Simulation summary

When AlGaP2 in Pmm2 is calculated with rSCAN (remark: doubtful: it includes the strain energy of another functional's geometry), the energy relative to the P-4m2 ordering with 22% unlike pairs is 1.033 meV per atom.

We ran r2SCAN+D3(BJ) on Al2PAs in Pmm2 (remark: doubtful: it includes the strain energy of another functional's geometry) and found that its energy relative to the P-4m2 ordering with 22% unlike pairs is 0.385 meV per atom.